Simulation summary

Compound; Symmetry; Case; Method; Remark; Result
B2Cr2Ni; P4/mbm, No. 127; N-for-B substitution, 1 in 16; PBEsol; -; density of states within about 0.4 eV of the Fermi energy 0.751 states/eV per atom
TaWS4; Pmmn; V substituting for Ta, 1 in 4; TM; -; density of states within about 0.4 eV of the Fermi energy 0.444 states/eV per atom
MnNi3S4; P-43m, No. 215; N-for-S substitution, 1 in 16; r²SCAN; -; density of states within about 0.4 eV of the Fermi energy 0.574 states/eV per atom
NiP2Si; P-4m2, No. 115; neutral Si antisite on the P site, 32-atom cell; HISS; -; density of states within about 0.4 eV of the Fermi energy 0.255 states/eV per atom
hafnium disilicide; C2/c, No. 15; Ag-for-Hf substitution, 1 in 10; PBEsol; -; density of states within about 0.4 eV of the Fermi energy 0.236 states/eV per atom
AgBa2In4Zn3; P-4m2, No. 115; neutral interstitial H atom, 30-atom cell; BEEF-vdW; -; density of states within about 0.4 eV of the Fermi energy 0.506 states/eV per atom
C15 Cr2Zr; Fd-3m, No. 227; Mo-for-Zr substitution, 1 in 8; PBEsol; doubtful: the average over energy may be far from the value at the Fermi level itself, and can even change the other way; density of states within about 0.4 eV of the Fermi energy 0.810 states/eV per atom
CoPt3; Pm-3m; Pd substituting for Co, 1 in 8; PBEsol; -; "density of states within about 0.4 eV of the Fermi energy 1.292 states/eV per atom; degree of spin polarisation around EF -37.33 %; largest local magnetic moment (spin contribution) 1.999 Bohr magnetons"
TaMnPd6; P4/mmm; Nb substituting for Ta, 1 in 4; BEEF-vdW; -; "density of states within about 0.4 eV of the Fermi energy 0.392 states/eV per atom; degree of spin polarisation around EF 21.40 %; M_tot per cell 18.28 Bohr magnetons; largest local magnetic moment (spin contribution) 4.039 Bohr magnetons"
Cu2Sn; P4/nmm; As substituting for Sn, 1 in 8; r²SCAN; -; density of states within about 0.4 eV of the Fermi energy 0.303 states/eV per atom
FeMoV6; Pm-3, No. 200; neutral Mo vacancy, 32-atom cell; HSE06; -; density of states within about 0.4 eV of the Fermi energy 0.757 states/eV per atom
L12 scandium trialuminide; -; -; rev-vdW-DF2; -; density of states within about 0.4 eV of the Fermi energy 0.322 states/eV per atom